DFT results

With DFT-r2SCAN, we obtain for Ta₆Al₇ (space group R-3m, #166) a formation energy of -0.31 eV per atom.